First-principles data

α-cristobalite SiO2(101) with 4.9 single silanols per nm², reaction O-Zr(NEtMe)(OH)2* + H2O → O-Zr(OH)3* + HNEtMe (co-reactant's ligand exchange; following O-H* + Zr(NEtMe)4 → O-Zr(NEtMe)3* + HNEtMe and then O-Zr(NEtMe)3* + H2O → O-Zr(NEtMe)2(OH)* + HNEtMe and then O-Zr(NEtMe)2(OH)* + H2O → O-Zr(NEtMe)(OH)2* + HNEtMe; the grafted Zr is bonded to one O and one OH of the surface), 1.63 nm² cell by HSE06-D3(BJ)//r²SCAN+rVV10 (remark: not checked against measurements) => ΔE_ads of the pre-reaction complex (negative when bound) -0.60 eV, overall reaction energy ΔE (isolated reactants → isolated products) -0.49 eV, net energy change for adsorption plus surface reaction, starting from separated reactants and excluding product desorption -1.49 eV, ΔE_des (gaseous product) 1.00 eV
Ge(110), with one H on each top Ge atom, etch step (*Ge)(*GeH)2Ge• + CH3Cl(g) → (*Ge)(*GeH)2GeCl + CH3(g) (the dangling bond taking Cl from CH3Cl), 1.36 nm² cell by RPBE//r²SCAN+rVV10 (remark: not checked against measurements) => ΔE_ads prior to reaction (< 0 when bound) 0.09 eV, overall reaction energy (isolated reactants to isolated products) 0.30 eV, energy of reaction from infinitely separated reactants to surface-bound products prior to desorption 0.39 eV, E_des of the gaseous product -0.08 eV